Simulation summary

With PBEsol, we obtain for aluminum replacing zinc in NTi2Zn MAX phase (1 in every 8 substituted) a density of states N(E) averaged over approximately EF ± 0.4 eV of 0.516 states/eV per atom.